DFT results

ordered BaS0.5Te0.5 (space group No. 160) by DFT (PBEsol) -> atomic volume 36.7 Å³ per atom